Ca4LaO10B3 (space group Cm)
functional: DFT (r2SCAN)
NLO coefficient d_powder: 1.43 pm/V
maximum second-order NLO coefficient d for co-polarized fundamental and SH waves: 2.16 pm/V
Miller's ratio: 0.165 pm/V

ZnInAlSe4 (space group I-4)
functional: DFT (r2SCAN)
NLO coefficient d_powder: 23.4 pm/V
maximum second-order NLO coefficient d for co-polarized fundamental and SH waves: 31.9 pm/V
Miller's ratio: 0.153 pm/V